Calculations on NaSrAs<sub>3</sub>O<sub>9</sub> (P-1) with r2SCAN+rVV10 yield a B<sub>0</sub> of 50 GPa.
Calculations on Mo<sub>3</sub>Si<sub>4</sub> (molybdenum silicide) (I4/mmm) with r2SCAN yield a B<sub>0</sub> of 228 GPa.